First-principles data

| crystal | case | method | quadrupole coupling eQVzz/h of ⁷³Ge [MHz] | net spin on the atom (in its Voronoi cell) [electrons] |
|---|---|---|---|---|
| rutile germanium(IV) oxide | nickel substituting for germanium (Ni_Ge), charge -2, spin 1, about D2h symmetry, nucleus: Ge with 6 O at 1.80 to 1.93 Å, 3.43 Å from the atom with the most spin, mean of 4 alike | PBEsol on HSE06 geometries | 30.5 | 0.004 |